Computed values

## Ce₂TeS₂ in #164
r2SCAN+rVV10 shifted to the HSE06 gap results
long-wavelength refractive index: 2.44
electronic part of the relative permittivity (ε_el): 5.94
refractive index at 589 nm: 2.58
long-wavelength Δn: 0.030
refractive-index anisotropy at 589 nm: 0.053
photon energy at which the direct absorption coefficient reaches 1 μm⁻¹: 2.66 eV

## AgFeCr₄Se₈ in #216
r2SCAN shifted to the HSE06 gap results
long-wavelength refractive index: 3.50
electronic part of the relative permittivity (ε_el): 12.3
refractive index at 589 nm: 2.94
photon energy at which the direct absorption coefficient reaches 1 μm⁻¹: 1.33 eV
calculated offset of the absorption onset above the band gap: 0.68 eV
photon energy at which the direct absorption coefficient reaches 10 μm⁻¹: 1.50 eV

## BaY2ZnS5 in I4/mcm
r2SCAN shifted to the HSE06 gap results
long-wavelength refractive index: 2.49
electronic part of the relative permittivity (ε_el): 6.19
refractive index at 589 nm: 2.63
long-wavelength Δn: 0.019
refractive-index anisotropy at 589 nm: 0.036
photon energy at which the direct absorption coefficient reaches 1 μm⁻¹: 2.91 eV

## Na₆MnO₄ in #186
r2SCAN+U shifted to the HSE06 gap results
long-wavelength refractive index: 1.73
electronic part of the relative permittivity (ε_el): 3.01
refractive index at 589 nm: 1.88
long-wavelength Δn: 0.033
refractive-index anisotropy at 589 nm: 0.066
photon energy at which the direct absorption coefficient reaches 1 μm⁻¹: 1.94 eV

## C₁₄H₁₈CoN₁₂O₈ in #2
r2SCAN+rVV10 shifted to the HSE06 gap results
long-wavelength refractive index: 1.69
electronic part of the relative permittivity (ε_el): 2.85
refractive index at 589 nm: 1.73
long-wavelength Δn: 0.356
refractive-index anisotropy at 589 nm: 0.394
Abbe's number: 22

## La₂Ag₂O₂TeS in #99
r2SCAN shifted to the HSE06 gap results
long-wavelength refractive index: 2.61
electronic part of the relative permittivity (ε_el): 6.80
refractive index at 589 nm: 2.86
long-wavelength Δn: 0.040
refractive-index anisotropy at 589 nm: 0.000
photon energy at which the direct absorption coefficient reaches 1 μm⁻¹: 2.08 eV

## DyMn₂O₅ in #55
r2SCAN+U shifted to the HSE06 gap results
long-wavelength refractive index: 2.26
electronic part of the relative permittivity (ε_el): 5.10
refractive index at 589 nm: 2.36
long-wavelength Δn: 0.170
refractive-index anisotropy at 589 nm: 0.184
Abbe's number: 17

## BaLaZrN₃ in #11
r2SCAN shifted to the HSE06 gap results
long-wavelength refractive index: 2.74
electronic part of the relative permittivity (ε_el): 7.53
refractive index at 589 nm: 3.16
long-wavelength Δn: 0.074
refractive-index anisotropy at 589 nm: 0.244
photon energy at which the direct absorption coefficient reaches 1 μm⁻¹: 1.94 eV

## BaBiBS₄ in #11
r2SCAN shifted to the HSE06 gap + spin-orbit coupling results
long-wavelength refractive index: 2.78
electronic part of the relative permittivity (ε_el): 7.72
refractive index at 589 nm: 3.28
long-wavelength Δn: 0.073
refractive-index anisotropy at 589 nm: 0.220
photon energy at which the direct absorption coefficient reaches 1 μm⁻¹: 2.24 eV

## Ti3O5(OH)2 in C2/m
r2SCAN+rVV10 shifted to the HSE06 gap results
long-wavelength refractive index: 2.02
electronic part of the relative permittivity (ε_el): 4.08
refractive index at 589 nm: 2.08
long-wavelength Δn: 0.108
refractive-index anisotropy at 589 nm: 0.115
Abbe's number: 25

## HfGe(BO₃)₂ in #148
r2SCAN shifted to the HSE06 gap results
long-wavelength refractive index: 1.99
electronic part of the relative permittivity (ε_el): 3.97
refractive index at 589 nm: 2.04
long-wavelength Δn: 0.066
refractive-index anisotropy at 589 nm: 0.070
Abbe's number: 30

## Rb₂ClF₆ in #139
r2SCAN shifted to the HSE06 gap results
long-wavelength refractive index: 1.86
electronic part of the relative permittivity (ε_el): 3.45
refractive index at 589 nm: 2.54
long-wavelength Δn: 0.480
refractive-index anisotropy at 589 nm: 2.106
photon energy at which the direct absorption coefficient reaches 1 μm⁻¹: 2.06 eV

## VH₂Cl₆ in #5
r2SCAN+U+rVV10 shifted to the HSE06 gap results
long-wavelength refractive index: 1.78
electronic part of the relative permittivity (ε_el): 3.15
refractive index at 589 nm: 1.85
long-wavelength Δn: 0.034
refractive-index anisotropy at 589 nm: 0.011
photon energy at which the direct absorption coefficient reaches 1 μm⁻¹: 2.26 eV

## Fe₂VSe₃ in #11
r2SCAN+rVV10 shifted to the HSE06 gap results
long-wavelength refractive index: 3.65
electronic part of the relative permittivity (ε_el): 13.3
refractive index at 589 nm: 3.45
long-wavelength Δn: 1.282
refractive-index anisotropy at 589 nm: 0.711
photon energy at which the direct absorption coefficient reaches 1 μm⁻¹: 0.86 eV

## Na₂Pb₃PuS₆ in #12
r2SCAN+rVV10 shifted to the HSE06 gap results
long-wavelength refractive index: 2.82
electronic part of the relative permittivity (ε_el): 7.94
refractive index at 589 nm: 3.01
long-wavelength Δn: 0.186
refractive-index anisotropy at 589 nm: 0.208
photon energy at which the direct absorption coefficient reaches 1 μm⁻¹: 1.45 eV

## SrUO2N in I4/mcm
r2SCAN shifted to the HSE06 gap results
long-wavelength refractive index: 2.19
electronic part of the relative permittivity (ε_el): 4.79
refractive index at 589 nm: 2.25
long-wavelength Δn: 0.371
refractive-index anisotropy at 589 nm: 0.412
Abbe's number: 28